Within HSE06, CuNiRu2 (P4/mmm) (remark: doubtful: it includes the strain energy of another functional's geometry) is found to have a ΔEf of 0.36 eV/atom.

Ta2W3 (P4/mmm) was studied in optB88-vdW (remark: doubtful: it includes the strain energy of another functional's geometry), where its ΔEf equals -0.10 eV/atom.

Hg5Se2Te3 (I-4m2) was studied in r2SCAN, where its ΔEf equals -0.20 eV/atom.

Within PBEsol, MnNiSn (F-43m) is found to have a ΔEf of -0.05 eV/atom.

Within PBEsol, AlGaMgSe2Te2 (P1) is found to have a ΔEf of -0.66 eV/atom.

Within MACE-MPA-0 (machine-learned potential), BeZn2SSe2 (Imm2) is found to have a ΔEf of -0.77 eV/atom.

ordered AgIn0.5Ga0.5Te2 (I-42m) was studied in PBEsol, where its ΔEf equals -0.21 eV/atom.

In4SiCS2 (I-42m) was studied in LDA, where its ΔEf equals -0.03 eV/atom.

Within r2SCAN, Hf3Sb3Ti2 (P63/mcm) is found to have a ΔEf of -0.57 eV/atom.

A 2D sheet of FLiO3S (C2/m) (1L nanosheet) was studied in mBEEF (remark: doubtful: it includes the strain energy of another functional's geometry), where its ΔEf equals -2.04 eV/atom.

cubic Ca3Cl3P was studied in PBEsol, where its ΔEf equals -2.06 eV/atom.

CoCr9Ir2 (Immm) was studied in MACE-MPA-0 (machine-learned potential), where its ΔEf equals 0.06 eV/atom.

Within HSE06, HfNiTi (Pnma) (remark: doubtful: it includes the strain energy of another functional's geometry) is found to have a ΔEf of -0.32 eV/atom.

Within PBEsol, ordered Fr2Sb0.5As2.5 (Cm) is found to have a ΔEf of -0.35 eV/atom.

ordered Hg0.25Zn0.75Se0.5Te0.5 (R3m) was studied in AM05 (remark: doubtful: it includes the strain energy of another functional's geometry), where its ΔEf equals -0.41 eV/atom.

Within r2SCAN+D3(BJ)-ATM, Ag3Ga2Sc2 (Cmmm) (remark: doubtful: it includes the strain energy of another functional's geometry) is found to have a ΔEf of -0.36 eV/atom.